DFT results

Fe2LaP2 [#139] was studied in WC, where its density of states within about 0.2 eV of the Fermi level equals 0.698 states/eV per atom.
RuPtAgTi [F-43m] was studied in r²SCAN, where its density of states within about 0.2 eV of the Fermi level equals 0.864 states/eV per atom, its mean Fermi velocity equals 3.072 10⁵ m/s, its shear modulus (Hill average) equals 37.60 GPa, its Young's modulus (Hill average) equals 106.3 GPa, its elastic constant C11 equals 217.0 GPa and its elastic constant C12 equals 199.7 GPa.